compound  space group  system  method  result
tetragonal CaLa4Se5  I4/m  -  r2SCAN+rVV10  second-order elastic constant C16 27.1 GPa
LiBaIn  I4/mmm  -  r2SCAN  real part of the dielectric function at 633 nm -7.3; absorptive part ε2 of the complex permittivity for 633 nm light 23
rhombohedral Sc4Ni2Cu  R-3m  -  r2SCAN  interband imaginary permittivity ε″ at 3 eV 11; interband imaginary permittivity ε″ at 5 eV 8.5
tetragonal Zr2AuZn  P4/mmm  -  r2SCAN  second-order elastic constant C11 134 GPa; second-order elastic constant C12 106 GPa; second-order elastic constant C13 116 GPa; second-order elastic constant C33 163 GPa; second-order elastic constant C44 62.6 GPa; second-order elastic constant C66 48.7 GPa
CaLa2GaO  P4/mmm  -  r2SCAN  interband imaginary permittivity ε″ at 0.5 eV 5.9; interband imaginary permittivity ε″ at 0.75 eV 28; interband imaginary permittivity ε″ at 1 eV 35; interband imaginary permittivity ε″ at 1.25 eV 31; interband imaginary permittivity ε″ at 1.5 eV 20; interband imaginary permittivity ε″ at 2 eV 17
tetragonal Mg2Pd9Sn  P4/mmm  119Sn nuclear gamma resonance (NGR) spectrum  r2SCAN  Sn Mössbauer isomer shift with respect to CaSnO3 or SnO2 1.68 mm/s; Sn quadrupole splitting 0.09 mm/s; electric field gradient Vzz at Sn -1.13 ×10²¹ V/m²; ηQ(Sn) 0.00
orthorhombic Mg6PtAg5  Cmmm  -  r2SCAN  computed E_gap 0.00 eV
orthorhombic Mg6Pd5As  Immm  -  r2SCAN  reflectance at 450 nm 62 %; reflectance at 550 nm 65 %; reflectance at 633 nm 66 %; reflectance at 650 nm 67 %